First-principles data

formula & space group & system & theory & mean outward shift of the defect site's first shell of neighbours [Å] & largest shift of a host atom [Å] \\
\hline
Sc2RuNi & Fm-3m & neutral Ni vacancy, 32-atom cell & r2SCAN & -0.023 & 0.033 \\
orthorhombic phosphorus(V) bromide & Pbcm & neutral P vacancy (V_P), 48 atoms per supercell & PBEsol & -0.289 & 3.074 \\
orthorhombic Ga3Al3As2Sb4 & Pmm2 & neutral Ga-on-Sb antisite (Ga_Sb) (site 1 of 3), 24 atoms per supercell & r2SCAN & -0.121 & 0.160 \\
TaNi14Ga & P4/mmm & neutral Ni vacancy (site 2 of 5), 32-atom cell & r2SCAN & -0.022 & 0.048 \\
Ti6FeIn2 & P-62m & neutral Fe-on-In antisite, 27-atom cell & r2SCAN & -0.161 & 0.366 \\
tetragonal MnCo2Ga4 & P4/mmm & neutral Mn-on-Co antisite (Mn_Co) (8-fold site), 28 atoms per supercell & PBEsol & 0.015 & 0.044 \\
hexagonal Ta3W2N5 & P-6m2 & neutral Ta vacancy (V_Ta) (site 1 of 2), 40 atoms per supercell & r2SCAN & 0.070 & 0.118 \\
Ti3PtSi4 & Pm & neutral Ti vacancy (site 2 of 3), 32-atom cell & r2SCAN & -0.077 & 0.130 \\
Ti2MoAlC2 & P63mc & neutral Ti-on-Al antisite, 48-atom cell & r2SCAN & 0.017 & 0.043 \\
monoclinic In6GaTe4Se3 & Cm & neutral In vacancy (V_In) (site 5 of 6), 42 atoms per supercell & r2SCAN & 0.078 & 0.226 \\
trigonal TaW2N3 & P3m1 & neutral W vacancy (V_W) (site 3 of 4), 48 atoms per supercell & r2SCAN & -0.034 & 0.213 \\
trigonal SnSi6C & P3m1 & neutral C-on-Si antisite (C_Si) (site 2 of 6), 32 atoms per supercell & r2SCAN & -0.290 & 0.334 \\
Na2MgZrSe4 & P2/m & neutral Se vacancy (next to 2 Mg, 3 Na and 1 Zr), 32-atom cell & r2SCAN & 0.236 & 0.388 \\
Pt7Al & Fm-3m & neutral Pt vacancy (next to 12 Pt), 32-atom cell & r2SCAN & -0.062 & 0.062 \\
hexagonal Hf3AlN2 & P6_3/mmc & neutral Al-on-Hf antisite (Al_Hf) (6-fold site), 48 atoms per supercell & r2SCAN & -0.114 & 0.114 \\
ScAlCl6 & R3 & neutral Cl vacancy (site 2 of 2), 32-atom cell & r2SCAN+D3(BJ) & 0.319 & 0.405 \\